First-principles data

AuCa3N in #62, neutral missing N atom (v_N)
functional: DFT-r2SCAN
change of the net moment by a vacancy: 0.00 μB